Calculated properties

| crystal | symmetry | method | result |
|---|---|---|---|
| HgAl2Po4 | I-4 | r2SCAN+rVV10 | formation energy from the elements -0.23 eV per atom |
| GaMg₂CuS₄ | I-42m | r²SCAN | calculated direct gap E_g^dir 2.06 eV |
| SnPd₅Te | P4/mmm | r²SCAN | imaginary dielectric function ε_2 (interband only) at 0.5 eV 48; imaginary dielectric function ε_2 (interband only) at 0.75 eV 45; imaginary dielectric function ε_2 (interband only) at 1 eV 26; imaginary dielectric function ε_2 (interband only) at 1.25 eV 23; imaginary dielectric function ε_2 (interband only) at 1.5 eV 26; imaginary dielectric function ε_2 (interband only) at 2 eV 15 |
| CoAs₂Te₂O₁₀ | P-1 | r2SCAN+U | m_e* (10° from [001]) 0.59 m₀; electron effective mass at 12° from the normal to the ac plane 0.92 m₀; electron eff. mass (10° off the (100) normal) 2.1 m₀ |
| NbFeLi₄Te₂O₁₂ | P1 | r2SCAN+U | volume 10.2 Å³ per atom |
| Sn₆GaIn₈ | R-3 | r²SCAN | imaginary dielectric function ε_2 (interband only) at 0.5 eV 164; imaginary dielectric function ε_2 (interband only) at 0.75 eV 132; imaginary dielectric function ε_2 (interband only) at 1 eV 98; imaginary dielectric function ε_2 (interband only) at 1.25 eV 82; imaginary dielectric function ε_2 (interband only) at 1.5 eV 61; imaginary dielectric function ε_2 (interband only) at 2 eV 28 |
| PdY₂CaO₆ | P2₁/c | r²SCAN | yttrium electric field gradient (V_zz) -10.6 ×10²¹ V/m²; electric field gradient asymmetry η at the yttrium nucleus 0.76; calcium electric field gradient (V_zz) -2.28 ×10²¹ V/m²; electric field gradient asymmetry η at the calcium nucleus 0.71; modulus of the calcium nuclear quadrupole coupling e²Qq/h 2.25 MHz; highest zero-field quadrupole resonance frequency of the Ca nuclei 0.455 MHz |
| IrSc₂CoO₈ | Cmmm | r²SCAN | average spin moment per Co atom including induced moments 1.85 μB |
| lutetium dodecaboride (LuB₁₂) | Fm-3m | r²SCAN | mean Bader atomic volume of lutetium 12.0 Å^3; mean Bader atomic volume of boron 7.6 Å^3 |
| NiCu₂S₃ | Cc | r²SCAN | magnetic moment per atom 0.00 μ_B/atom |
| BaCe2ZnN4 | Cmcm | r2SCAN shifted to the HSE06 gap | static refractive index n(0) 2.80; ε_inf 7.87; refractive index at 589 nm 3.18; birefringence in the long-wavelength limit 0.050; double refraction for 589 nm light 0.072; energy at which direct absorption first reaches 1 per micrometre 2.41 eV |
| FeMg₂SbO₆ | P2₁/m | r2SCAN+U | m_e* (10° from [001]) 26 m₀; electron eff. mass (10° off the (100) normal) 40 m₀ |